Calculations on ordered LiTa0.5Nb0.5O3 in C2/m, no. 12 with MACE-MPA-0 (machine-learned potential) yield a highest zone-centre vibration of the computed cell of 743.9 cm⁻¹ and an energy relative to the C2 order of 0.339 meV/atom. With GGA-PBEsol, we obtain for silver tantalate (AgTaO3) in R-3c, no. 167 a highest zone-centre vibration of the computed cell of 901.0 cm⁻¹. With PET-MAD-S 1.6 (machine-learned potential), we obtain for Pb4SSe3 in I4/mmm a highest zone-centre vibration of the computed cell of 188.6 cm⁻¹ and an energy relative to the P4/mmm order of 0.360 meV/atom. With r²SCAN, we obtain for EuBi3 in P4/mmm, no. 123 a highest zone-centre vibration of the computed cell of 94.74 cm⁻¹ and a largest spin moment on one atom of 6.888 μB. With GGA-PBEsol, we obtain for SrY in Cmmm, no. 65 a highest zone-centre vibration of the computed cell of 115.4 cm⁻¹. With rigid-ion Morse (force field), we obtain for zirconium(IV) silicate (ZrSiO4) in F-43m, no. 216 a highest zone-centre vibration of the computed cell of 1073 cm⁻¹. Calculations on Sr2RuSnO6 in P4/mbm, no. 127 with SevenNet-0 (machine-learned potential) yield a highest zone-centre vibration of the computed cell of 712.1 cm⁻¹ and an energy relative to the I4/m order of -36.65 meV/atom. Calculations on rhombohedral elemental antimony with GGA-PBE yield a highest zone-centre vibration of the computed cell of 148.6 cm⁻¹. Calculations on ordered InP0.5As0.25Sb0.25 in C2, no. 5 with GFN1-xTB (tight binding) yield a highest zone-centre vibration of the computed cell of 335.4 cm⁻¹ and an energy relative to the Pmm2 order of -8.215 meV/atom. Calculations on HTaO3 in R-3c, no. 167 with GGA-PBEsol yield a highest zone-centre vibration of the computed cell of 1256 cm⁻¹. Calculations on thallium(I) metavanadate (TlVO3) in R3m, no. 160 with PET-OMat-S (machine-learned potential) yield a highest zone-centre vibration of the computed cell of 824.2 cm⁻¹. With PET-OMat-S (machine-learned potential), we obtain for Cu3TaAs2I2 in Imm2, no. 44 a highest zone-centre vibration of the computed cell of 248.4 cm⁻¹ and an energy relative to the Cmm2 order of 191.0 meV/atom.